Simulation summary

compound & symmetry & functional & calculated energy gap [eV] \\
\hline
Ge1 I2 Si1 Te2 & P-1 & GW (G0W0 from r²SCAN) & 1.61 \\